Calculated properties

When Hf<sub>0.5</sub>Zr<sub>0.5</sub>O<sub>2</sub> + 3.12 at.% Zn (cation basis), orthorhombic Pbca, antipolar, with 1.56% of O sites empty to balance the dopant charge (clamped to the polar phase's (001) plane at -2% biaxial strain, in its own lowest orientation, one quasi-random Zr16Hf15ZnO63 cell) is calculated with DFT (r2SCAN) (remark: not checked against measurements), the calculated band gap (counting any defect levels) is 4.22 eV.
When tetragonal P42/nmc Hf<sub>0.5</sub>Zr<sub>0.5</sub>O<sub>2</sub> with Mg and Ta substituting 6.25% and 12.5% of the cations, respectively (stress-free, one quasi-random Hf13Zr13Ta4Mg2O64 cell) is calculated with hybrid DFT (HSE06) (remark: not checked against measurements; the tetragonal cell is distorted, and is tetragonal only on average), the calculated band gap (counting any defect levels) is 5.26 eV.
When rock salt GaN with Li on 4.17% of the cation sites and Si on 8.33% of the cation sites (stress-free, one quasi-random Ga42Si4Li2N48 cell) is calculated with DFT (r2SCAN) (remark: the same calculation in HSE06 missed its lab check), the calculated band gap (counting any defect levels) is 1.20 eV.
We ran DFT (PBEsol) on defective SrZrO<sub>3</sub> in the perovskite structure with 1 O vacancy and 2 Zr-site Er per 8 f.u. (lowest arrangement found, stress-free, space group Pm) (remark: not checked against measurements; 4f levels left out) and found that its calculated band gap is 2.84 eV.
We ran HSE06 on r2SCAN+rVV10 geometries on a bilayer of GaSe-type Ga2SSe (Se-Ga-Ga-S from the bottom) on HfS2 in AbC AccA stacking (sites lettered from the bottom, anions in capitals, strained to a common lattice) (remark: not checked against measurements) and found that its calculated band gap is 1.48 eV.
When polar orthorhombic (Pca21) ZrO<sub>2</sub> with Ga on 6.25% of the cation sites and compensating vacancies on 1.56% of the O sites ((001) film at -2% biaxial strain, one quasi-random Zr30Ga2O63 cell, lowest unconstrained path found for polarization reversal in 32 formula units) is calculated with HSE06 on r2SCAN+rVV10 geometries, the calculated band gap (at the transition state) is 4.89 eV.
We ran HSE06 on r2SCAN+rVV10 geometries on antipolar orthorhombic (Pbca) Hf0.5Zr0.5O2 with Y on 9.38% of the cation sites and V on 9.38% of the cation sites (stress-free, one quasi-random Hf13Zr13Y3V3O64 cell) (remark: not checked against measurements) and found that its calculated band gap (counting any defect levels) is 3.06 eV.
When zinc blende Al0.67Sc0.33N with Mg on 4.17% of the cation sites and Ti on 4.17% of the cation sites (stress-free, one quasi-random Al28Sc16Ti2Mg2N48 cell) is calculated with HSE06 on r2SCAN+rVV10 geometries (remark: this method missed its lab check), the calculated band gap (counting any defect levels) is 3.60 eV.